an isolated pair of neutral Cu and Ag atoms (lowest electronic state found, spin-unrestricted) was studied in scalar-relativistic PBE0 (remark: unlike r2SCAN's), where its net number of unpaired spins (0.3 Å apart) equals 2.
the Ga–Br pair (neutral atoms, isolated) (lowest electronic state found, spin-unrestricted) was studied in scalar-relativistic r²SCAN, where its net number of unpaired spins (0.25 Å apart) equals 0.00, its net number of unpaired spins (0.3 Å apart) equals 2, its net number of unpaired spins (0.35 Å apart) equals 2, its net number of unpaired spins (0.4 Å apart) equals 2, its net number of unpaired spins (0.45 Å apart) equals 2 and its net number of unpaired spins (0.5 Å apart) equals 2.
an isolated pair of neutral Co and La atoms (lowest electronic state found, spin-unrestricted) was studied in scalar-relativistic r²SCAN, where its net number of unpaired spins (0.3 Å apart) equals 0.00, its net number of unpaired spins (0.35 Å apart) equals 0.00, its net number of unpaired spins (0.4 Å apart) equals 0.00, its net number of unpaired spins (0.45 Å apart) equals 4, its net number of unpaired spins (0.5 Å apart) equals 4 and its net number of unpaired spins (0.7 Å apart) equals 2.
the Be–Rb pair (neutral atoms, isolated) (lowest electronic state found, spin-unrestricted) was studied in scalar-relativistic r²SCAN, where its net number of unpaired spins (2.4 Å apart) equals 1, its net number of unpaired spins (2.6 Å apart) equals 1, its net number of unpaired spins (2.8 Å apart) equals 1 and its net number of unpaired spins (3 Å apart) equals 1.
Within scalar-relativistic r²SCAN, the O–Sr pair (neutral atoms, isolated) (lowest electronic state found, spin-unrestricted) is found to have a net number of unpaired spins (0.15 Å apart) of 2, a net number of unpaired spins (0.2 Å apart) of 2, a net number of unpaired spins (0.25 Å apart) of 2, a net number of unpaired spins (0.3 Å apart) of 2, a net number of unpaired spins (0.35 Å apart) of 2 and a net number of unpaired spins (0.4 Å apart) of 0.00.
Within scalar-relativistic PBE0, a system of two uncharged Ar atoms in free space (lowest electronic state found, spin-unrestricted) (remark: unlike r2SCAN's) is found to have a net number of unpaired spins (1 Å apart) of 0.00.
the Sc–Sn pair (neutral atoms, isolated) (lowest electronic state found, spin-unrestricted) was studied in scalar-relativistic MP2 (remark: unlike r2SCAN's), where its net number of unpaired spins (2.4 Å apart) equals 3.
the Ni–Hf pair (neutral atoms, isolated) (lowest electronic state found, spin-unrestricted) was studied in scalar-relativistic MP2 (remark: unlike r2SCAN's), where its net number of unpaired spins (1.6 Å apart) equals 0.00 and its net number of unpaired spins (1.8 Å apart) equals 0.00.